| compound | symmetry | system | theory | remark | result |
|---|---|---|---|---|---|
| NaCrF6 | Fm-3m | Ca substituting for Na, 1 in 4 | r2SCAN | - | spin polarisation near the Fermi level 100 %; net spin moment of the cell 5 μB; largest spin moment on one atom 1.232 μB |
| AuCu3Ir2Ni10 | Pmmm | - | PBEsol | doubtful | spin polarisation near the Fermi level -14.56 %; largest spin moment on one atom 0.208 μB |
| F6MoSr | Fm-3m | neutral missing Mo atom, 32-atom host supercell | PBEsol | - | spin polarisation near the Fermi level 96.39 %; net spin moment of the cell 2 μB; largest spin moment on one atom 0.735 μB |
| ErPd2In | Fm-3m | neutral In-on-Er antisite, 32-atom cell | r2SCAN | - | spin polarisation near the Fermi level -62.90 %; net spin moment of the cell 20.92 μB; largest spin moment on one atom 2.869 μB |
| MnAuZn2 | I-4m2 | (100) surface, 6.0 Å film | HSE12s | doubtful | spin polarisation near the Fermi level 5.12 % |
| TiBiAl2O6 | R3 | - | r2SCAN | - | spin polarisation near the Fermi level 99.92 %; largest spin moment on one atom 0.789 μB |
| CuF6Pd | R-3 | substitutional Cd impurity at the Cu site, 1 in every 4 substituted | r2SCAN | - | spin polarisation near the Fermi level -99.46 %; net spin moment of the cell 3 μB; largest spin moment on one atom 0.833 μB |
| Co4Ni2Pt | R3m | (11-20) slab, t_film = 6.4 Å | EV93 | doubtful | spin polarisation near the Fermi level -74.00 % |
| Heusler Co2SnTi | Fm-3m | - | PBEsol | doubtful | spin polarisation near the Fermi level 38.03 % |
| FeCoNi4 | Pmm2 | (110) surface, 4.0 Å film | PBEsol | doubtful | spin polarisation near the Fermi level -69.41 % |
| Fe4Ni3Pt | R3m | (11-20) slab, t_film = 3.8 Å | r2SCAN | doubtful | spin polarisation near the Fermi level -56.55 % |
| PdAl2 | Fm-3m | Mn substituting for Al, 1 in 32 | r2SCAN | - | spin polarisation near the Fermi level -0.79 %; net spin moment of the cell 4.225 μB; largest spin moment on one atom 4.193 μB |
| CaRuFeSi2 | I-4m2 | neutral Si vacancy, 25-atom cell | HSE06 | - | spin polarisation near the Fermi level 6.15 %; net spin moment of the cell 10.02 μB; largest spin moment on one atom 2.978 μB |
| TiVZn4 | P4/mmm | (110) slab, t_film = 3.8 Å | PBEsol | - | spin polarisation near the Fermi level -34.88 %; largest spin moment on one atom 0.790 μB |
| CoIr3 | - | (100) thin film, roughly 8 Å in thickness, outermost Co sites occupied by Fe | HSE06 | doubtful | spin polarisation near the Fermi level -15.67 % |
| PdV | P4/nmm | (100) slab, t_film = 9.2 Å | r2SCAN | doubtful | spin polarisation near the Fermi level -9.83 %; largest spin moment on one atom 2.094 μB |